Simulation summary

According to hybrid DFT (HSE06), stibiotantalite (TaSbO4) (no spin) has an E_f of -2.27 eV/atom.
When ZrAl3 (I4/mmm) is measured, the density is 4.1 g/cm³ (tetragonal). According to DFT (r2SCAN), D023 zirconium trialuminide has a mass per unit volume of 4.15 g/cm³, a decomposition energy ΔE_d (compound minus competing phases) of -70 meV atom⁻¹, an energy of cohesion of 4.64 eV/atom and a density of states at the Fermi level of 0.24 per eV per atom.
According to DFT (r2SCAN), the (11-1) facet of La6Ga11TaO28 [C2, no. 5] (remark: perhaps lowered by a distortion) has an E_surf of 1.25 J/m².
At the r²SCAN (on a learned potential's structures, which DFT didn't relax again where its forces were small, with any size correction from that potential's own relaxations) level, MgNi2F6 [P-31m, no. 162] shows a 3D F vacancy migration barrier of 1.028 eV.
At the DFT (r2SCAN) level, Ta2MoRe [Fm-3m, no. 225] shows a cell volume per atom of 16.4 Å3/atom.
According to DFT (r2SCAN), an O_i center in O-Ti2NbAl has an interstitial oxygen binding energy of 4.92 eV, a lattice volume expansion due to a single oxygen interstitial of 5.5 Å3 and a change in total cell magnetisation on addition of one oxygen atom of 0.00 μB.
At the DFT (r2SCAN) level, the (011) facet of Ca5Ni17Ge8 [Amm2, no. 38] (no spin) shows an E_surf of 1.21 J/m².
At the DFT (r2SCAN) level, the (101) surface of MgPa2O6 [Immm] shows an E_surf of 0.79 J/m².